DFT-PBEsol gives a nickel dopant on a lithium site (site 2 of 2) in hexagonal lithium peroxide (1 in 16) a M_tot per cell of 1 Bohr magnetons and a highest spin moment of any atom of 0.666 Bohr magnetons.
DFT-HSE06 gives the mercury sulfide (1 0 0) surface [No. 31] (3.8 Å film) a spectral absorptance of the suspended film at a wavelength of 589 nm of 1.823 % and a spectral absorptance of the suspended film at a wavelength of 193 nm of 10.29 %.
DFT-HSE06 gives the neutral phosphorus vacancy (site 3 of 3) in In₅P₃AsSb [No. 8] (30-atom cell) a computed largest gap near EF of 0.281 eV and a computed energy gap between occupied and unoccupied states of 0.000 eV.
DFT-PBEsol predicts that a neutral Te vacancy in LaYSbTe [R3m] (28-atom cell, from the pure elements) has a defect formation enthalpy ΔHf of 3.95 eV.
r2SCAN+rVV10 predicts that a selenium dopant on a chlorine site in LiH₂OCl [No. 51] (1 in 8) has a M_tot per cell of 1 Bohr magnetons and a highest spin moment of any atom of 0.460 Bohr magnetons.
HISS predicts that the NaMg₂InSe₄ (1 0 0) surface [No. 121] (6.2 Å film) has a computed VBM–CBM gap of 2.61 eV.
r2SCAN+SOC gives a strontium dopant on a potassium site (12-fold site) in K₈Na₃Tl₁₃ [No. 166] (1 in 8) a density of electronic states g(E) within roughly 0.4 eV on either side of the Fermi level of 0.222 states/eV per atom.
DFT-PBEsol gives the neutral barium vacancy in Ba₂ScPbO₆ [No. 225] (30-atom cell, from the pure elements) a defect formation enthalpy ΔHf of 9.46 eV.